DFT results

Task: estimate the DFT-PBEsol result for Ni3In (P63/mmc) (remark: the magnetic order is undecided).
Answer: magnetic moment per atom 0.13 μB/atom

Q: What does DFT-r2SCAN give for Fe5Co4Al (P4/mmm)?
A: The magnetic moment per atom is 2.06 μB/atom.

Task: estimate the DFT-r2SCAN result for Y3Ni2RuAl3 (P-62m).
Answer: magnetic moment per atom 0.00 μB/atom

Q: What does DFT-r2SCAN give for Ca4Bi2O9 (P-3c1)?
A: The magnetic moment per atom is 0.00 μB/atom.

Q: What does DFT-r2SCAN give for NaCdZnAlS$_{4}$ (I$\bar{4}$, no. 82)?
A: The magnetic moment per atom is 0.00 μB/atom.

Q: What does DFT-r2SCAN give for SrThN2 (R-3m)?
A: The magnetic moment per atom is 0.00 μB/atom.

Q: What does DFT-r2SCAN give for Ca$_{4}$Sn$_{3}$Ge (Pmm2, no. 25)?
A: The magnetic moment per atom is 0.00 μB/atom.

Q: What does DFT-r2SCAN give for Sc$_{6}$Al$_{2}$N (Fm$\bar{3}$m, no. 225) (remark: the magnetic order is undecided)?
A: The magnetic moment per atom is 0.09 μB/atom.